Computed values

ordered Ge<sub>0.5</sub>Si<sub>0.5</sub>O<sub>2</sub> in Cc, No. 9, +1.6% biaxial strain in the (001) plane; DFT (PBE); volume: 16.6 Å³ per atom
BiLiGe<sub>2</sub>O<sub>6</sub> in P4/mmm, No. 123, at 12 GPa; r2SCAN meta-GGA; lowest optical phonon at the zone centre (negative if imaginary): -215.9 cm⁻¹